Simulation summary

Crystal  Symmetry  Method  Result
Ba3Ag2In4  C2/m  r²SCAN  volume 32.4 Å³ per atom
Ba2In15Bi2  R-3m, rhombohedral  r²SCAN  ε_1 at 633 nm -23; imaginary part of the dielectric function at 633 nm 25
Eu6TeO12  R-3, rhombohedral  r²SCAN  volume 14.4 Å³ per atom
Sr2Pd3Ga5  Ibam, orthorhombic  r²SCAN  4d-projected local density of states at the Fermi level per eV per strontium atom 0.36; 4d-projected local density of states at the Fermi level per eV per palladium atom 0.20; 4s-projected local density of states at the Fermi level per eV per gallium atom 0.043; 4p-projected local density of states at the Fermi level per eV per gallium atom 0.37
SrIr2Zn  R-3m, rhombohedral  r²SCAN  bare plasma frequency ω_pl 2.82 eV; r.m.s. Fermi speed 3.19 ×10⁵ m/s; ρλ 22.5 ×10⁻¹⁶ Ω m²; lowest free-carrier plasma energy 1.08 eV; ħω_p (max) 3.37 eV; product of resistivity and electron mean free path along the most favourable axis 15.5 ×10⁻¹⁶ Ω m²
AlGeS  R-3m, rhombohedral  r2SCAN+rVV10 shifted to the HSE06 gap  n(E ⊥ c) at 589 nm 3.05; refractive index n in the crystallographic c direction at λ = 589 nm 3.07
C18H32Cl2N12O4Zn  P-1, triclinic  r2SCAN+rVV10  elastic stiffness constant C11 20.5 GPa; elastic stiffness constant C12 8.9 GPa; elastic stiffness constant C13 12.5 GPa; elastic stiffness constant C22 14.1 GPa; elastic stiffness constant C23 12.3 GPa; elastic stiffness constant C33 20.6 GPa
Cs2Cu2TiSe4  P42/mcm, tetragonal  r2SCAN+rVV10  Cu NQCC (absolute value) 8.46 MHz; position of the highest-frequency peak in the copper NQR spectrum 4.29 MHz; Ti-site V_zz 0.80 ×10²¹ V/m²; quadrupole asymmetry parameter for titanium 0.00; Ti NQCC (absolute value) 4.76 MHz; position of the highest-frequency peak in the titanium NQR spectrum 1.02 MHz